Task: estimate the HSE06 on r²SCAN geometries result for heavily Sb-doped 4H-SiC (P6_3mc) with 2.78% substitution on the C sublattice (1.3×10²¹ cm⁻³) (uncharged dopants in a regular array, each on a hexagonal site next to 4 silicon atoms, r2SCAN lattice as before doping, 3m symmetry at the dopant, SOC ignored) (remark: not checked against measurements; another form is close in energy, and other methods may prefer it; the valence band edge is ill-defined).
Answer: calculated mean energy of the second-lowest impurity band in the gap (above the valence band edge) 0.48 eV, calculated bottom of the second-lowest impurity band in the gap (above the valence band edge) 0.13 eV, calculated top of the second-lowest impurity band in the gap (above the valence band edge) 0.69 eV, filling of the second-lowest impurity band in the gap 100 %, share on Sb of the second-lowest impurity band in the gap 34 % and share on Sb's neighbors of the second-lowest impurity band in the gap 13 %

Task: estimate the r²SCAN result for F on O's site in amorphous InGaZnO4 of low density (4.75 g/cm³) (at an O site originally bonded to Ga at 1.82 Å, In at 2.06 Å, In at 2.11 Å) (remark: a learned potential made the glass; not checked against measurements; one site in one model; in a larger cell the conduction band may take its electrons; the ion has left its site, so it's more like an interstitial near a neutral vacancy).
Answer: (+1/−1) level's depth below the conduction band minimum -0.68 eV

Q: What does r²SCAN give for an interstitial Ga atom ($\mathrm{Ga_{i}}$) in sinoite (Si$_2$N$_2$O) (at the lowest point of the migration energy curve) (remark: not checked against measurements)?
A: The charge-state +1 relaxation volume, Fermi level pinned to the valence band edge is 8.0 Å^3 and the Ω$_{rel}$ for q = +1 with E$_F$ at the conduction-band minimum is 18.6 Å^3.

Q: What does HSE give for Sr on the Hf site ($\mathrm{Sr_{Hf}}$) in monoclinic HfO$_2$ (μ$_{tot}$(q = +1) = 1 μB, μ$_{tot}$(q = 0) = 0 μB, q = 0 in a metastable atomic configuration) (remark: the host also self-traps holes; from an extrapolated curve; such barriers missed their lab check, and real ones can be far lower)?
A: The classical h⁺ capture barrier (CCD curve crossing, q$_{initial}$ = 0) is 0.06 eV and the Marcus hole-capture barrier, q = 0 is 0.08 eV.

Task: estimate the RPBE result for Ti [P6$_3$/mmc] (remark: in r2SCAN the structure is unstable, or nearly so, even before it's strained).
Answer: a-axis length 2.966 Å and c 4.694 Å

Q: What does PBEsol on rescaled r²SCAN geometries give for interstitial H paired with interstitial N in Cu [Fm$\bar{3}$m] (108-atom host supercell, solutes separated by 4.38 Å, no host atom adjacent to both, 6 copper atoms around H and 6 around N) (remark: not checked against measurements)?
A: The E$_b$ (positive if bound) is 0.006 eV.

Q: What does r²SCAN+rVV10//rev-vdW-DF2 give for the reaction Ti(N(CH3)2)2Cl2* + AlH2* → Ti(N(CH3)2)2Cl* + AlH2Cl* on Al-terminated Al3Ti(110) (remark: this method puts whole depositions too far uphill)?
A: The ΔE$_r$ (each adsorbed species calculated separately) is -0.21 eV.

Q: What does r²SCAN+rVV10 give for In_3 on hydroxylated α-Al$_2$O$_3$(0001) (15.3 bridging OH nm⁻²) (no reaction with the surface) (remark: this method missed its lab check)?
A: The energy of the heaped or upright form less the flat-lying form is 0.07 eV.